Calculated properties

r2SCAN predicts that Fe15Ti16Li (#225) has a formation enthalpy of -0.2 eV atom⁻¹.

rev-vdW-DF2 gives Sn3TiO8 (#71) a calculated bandgap of 1.8 eV.